Computed values

Calculations on the (100) surface of Ga3P2As in I-4m2, tetragonal (5.8 Å slab) with DFT-PBEsol yield a conduction band minimum below the vacuum level of 5.02 eV.
With optB88-vdW, we obtain for a substitutional aluminum impurity at the boron site (Al(B)) in InBP2 in P-4m2, tetragonal (sublattice concentration 1/8) (remark: doubtful: it includes the strain energy of another functional's geometry) a substitution energy of -2.07 eV.
Calculations on Li8S3O in Pm-3m with PET-OMat-S+D3(BJ) (machine-learned potential) (remark: doubtful: the cell and its end members may not have kept one structure) yield an alloy formation enthalpy from the Fm-3m parent compounds Li2O and Li2S of 76.53 meV per atom.
With PBE0, we obtain for LaAgW2O8 in C2/m, monoclinic a calculated energy gap of 5.13 eV.
With WC, we obtain for a sheet of VCrBr6 a magnetic moment of 0.62 μ_B/atom.
With DFT-HSE06, we obtain for Y2Sc3InN6 in Cm, monoclinic a calculated largest Eg near the Fermi energy of 1.637 eV and a calculated HOMO-LUMO energy gap ΔEHL of 1.637 eV.
Calculations on the (001) surface of PtSn4 in Ccce, orthorhombic (12.8 Å slab) with DFT-PBEsol yield a DOS near EF (about ±0.2 eV) of 0.476 states/eV per atom.
With DFT-PBE, we obtain for the (100) surface of Te5Se in C2, monoclinic (11.7 Å slab) an ionization potential of 5.12 eV.
Calculations on a neutral gallium-on-arsenic antisite (Ga(As)) (site 2 of 4) in ordered GaAs0.8Sb0.2 in Cm, monoclinic (30-atom host supercell, chemical potentials taken from the elemental phases) with PET-OMAD-S (machine-learned potential) yield a defect formation energy of 1.75 eV.
With DFT-PBE, we obtain for the (110) surface of HfTiGe2Si2 in F222, orthorhombic (6.5 Å slab) a vacuum work function of 4.57 eV.
Calculations on a neutral Cu interstitial in Hf3ZrO8 in I-42m (24-atom cell) with DFT-PBE yield a calculated largest Eg near the Fermi energy of 2.373 eV and a calculated HOMO-LUMO energy gap ΔEHL of 0.351 eV.
With DFT-PBEsol, we obtain for tetragonal scheelite BiVO4 a ΔEf of -1.97 eV atom⁻¹.